Calculated properties

[DFT-HSE06] B1 RbCl: zone-centre transverse optical phonon frequency = 106 cm⁻¹; vs lab value: zone-centre TO phonon 116 cm⁻¹ (infrared reflectivity oscillator fit)
[LAK] rock-salt TiN: zone-centre transverse optical phonon frequency = 523 cm⁻¹
[HSE06+D3] zircon-type ScPO4 (remark: the highest polar mode's): zone-centre transverse optical phonon frequency = 1108 cm⁻¹
[DFT-HSE06] silver molybdenum oxide (Ag2MoO4) [Fd-3m] (remark: the highest polar mode's): zone-centre transverse optical phonon frequency = 801 cm⁻¹